Simulation summary

Task: estimate the DFT (r2SCAN) result for the 24 Ga atoms in a-InGaZnO₄ (low density, 5.24 g/cc) (defect-free quenched configuration #7) (remark: such values missed their lab check; a learned potential made the glass).
Answer: mean absolute ⁷¹Ga quadrupolar coupling constant C_Q over all sites 17.5 MHz and mean absolute ⁷¹Ga quadrupolar coupling constant C_Q over the 22 sites coordinated by 4 O atoms 17.6 MHz